First-principles data

compound, symmetry, system, method, remark, result
SnY₅Te₄, "I4/m, #87", (001) face, r2SCAN, "on (001), N next to Y, H to Sn and Y", dissociation barrier of adsorbed NH₃ (r2SCAN) 1.31 eV; energy barrier for dissociating gaseous NH₃ on the surface (r²SCAN) 0.26 eV; ETS for NH₃ dissociation in r2SCAN 0.26 eV
UTh₃C₄, "Cmmm, #65", (201) face, r2SCAN, "on (201), N next to Th, H to C and Th", dissociation barrier of adsorbed NH₃ (r2SCAN) 0.34 eV; ETS for NH₃ dissociation in r2SCAN -0.26 eV
SrLi₄O, "P4/nmm, #129", (110) face, r2SCAN, "on (110), N next to Sr, H to O and Sr", dissociation barrier of adsorbed NH₃ (r2SCAN) 0.59 eV; ETS for NH₃ dissociation in r2SCAN -0.04 eV
Sc₇CuS₆, "R3̄, #148", (32̄1̄2) face, r2SCAN, "on (3−2−12), N next to Sc, H to Cu and Sc", dissociation barrier of adsorbed NH₃ (r2SCAN) 0.85 eV; ETS for NH₃ dissociation in r2SCAN -0.09 eV; final-state energy for NH₃ dissociation onto adjacent sites (r2SCAN) -1.21 eV
InNi₄Ho, "Cmmm, #65", (010) face, r2SCAN, "on the Ni side of (010), next to Ni", dissociation barrier of adsorbed NH₃ (r2SCAN) 0.89 eV; energy barrier for dissociating gaseous NH₃ on the surface (r²SCAN) 0.14 eV; final-state energy for NH₃ dissociation onto adjacent sites (r2SCAN) -0.99 eV; ETS for NH₃ dissociation in r2SCAN 0.14 eV
GaY₄Te₃, "I4̄3m, #217", (100) face, r2SCAN, "on (100), N next to Y, H to Ga and Y", dissociation barrier of adsorbed NH₃ (r2SCAN) 1.05 eV; ETS for NH₃ dissociation in r2SCAN -0.05 eV; final-state energy for NH₃ dissociation onto adjacent sites (r2SCAN) -0.94 eV
CaZn2N2, P-3m1, (0001) surface, r2SCAN, "on (0001), N next to Zn, H to N and Zn", dissociation barrier of adsorbed NH₃ (r2SCAN) 0.39 eV; ETS for NH₃ dissociation in r2SCAN -0.16 eV
Al₁₂Ga₄As₁₅Te, "I4̄3m, #217", (110) face, r2SCAN, "on the GaAl3As4 side of (110), N next to Al, H to As", dissociation barrier of adsorbed NH₃ (r2SCAN) 1.32 eV; ETS for NH₃ dissociation in r2SCAN -0.29 eV; final-state energy for NH₃ dissociation onto adjacent sites (r2SCAN) -0.45 eV